DFT results

| Compound | Space group | System | Functional | Remark | Result |
|---|---|---|---|---|---|
| MgAuF5 | P-1 | neutral Vac_Au defect, 28-atom supercell, referenced to the pure elements | HSE06 | doubtful: it includes the strain energy of another functional's geometry | defect formation energy 7.06 eV |
| Sc5AgSe8 | F-43m | - | N12 | - | effective mass of electrons 0.62 mₑ |
| Sc2RhIn8 | P4/mmm | neutral Vac_In defect (site 3 of 3), 33-atom supercell, referenced to the pure elements | PBEsol | - | defect formation energy 1.27 eV |
| CoCuSn4 (11-20) surface | R-3m | 4.4 Å thick film | r2SCAN | - | mean nearest-neighbour (NN) spacing 2.603 Å; separation of the film's two opposite outermost atomic planes 2.394 Å; shortest interatomic distance 2.586 Å |